Simulation summary

## Ba3PtAu2Al9 (P4/nmm)
r2SCAN meta-GGA results
bulk elastic modulus: 69 GPa

## Ba2 O5 Zr2 (P4/mmm)
r2SCAN meta-GGA results
density: 6.07 g/cm3
formation energy ΔE$_{cp}$ relative to the most competing phases: 95 meV atom⁻¹
cohesive energy: 6.53 eV atom⁻¹
D(E$_F$): 0.06 per eV per atom

## Ac4 Co3 O12 W1 (P2$_1$/c)
r²SCAN+U results
formation enthalpy: -2.77 eV atom⁻¹

## C4 Sc2 Ta2 Zr1 (R-3m)
r2SCAN meta-GGA results
bulk elastic modulus: 179 GPa

## ScMo3 (Fm-3m), (211) surface
r2SCAN meta-GGA results
E$_{surf}$: 2.23 J m⁻²

## O1 P2 Sr3 (P4/mbm)
r2SCAN meta-GGA results
bulk elastic modulus: 64 GPa

## As1 I7 Sc6 Te7 (P321)
r²SCAN+D4 results
energy barrier for interlayer sliding: 0.22 meV/Å^2
energy barrier for interlayer sliding at the more resistant gap if two exist: 0.85 meV/Å^2

## O3 Pt1 Sr1 (Pnma)
r2SCAN meta-GGA results
bulk elastic modulus: 85 GPa